DFT results

Compound	Symmetry	System	Method	Remark	Average volume per atom [Å³ per atom]
Ti2MnFe	P4/mmm	ordered P4/mmm structure with 67% unlike-atom pairs	LDA	doubtful	12.1
YbCd2P2	P-3m1	-	mBEEF	-	22.0